Computed values

Compound & Space group & Functional & Field gradient Vzz (Sr) [×10²¹ V/m²] & Field gradient's asymmetry (Sr) & Quadrupole coupling size (Sr) [MHz] & Highest NQR line (Sr) [MHz] & Field gradient Vzz (Ca) [×10²¹ V/m²] & Field gradient's asymmetry (Ca) \\
\hline
Sr2CaSnH2 & Cmcm & r2SCAN+rVV10 & 5.66 & 0.37 & 41.8 & 6.88 & 1.80 & 0.83 \\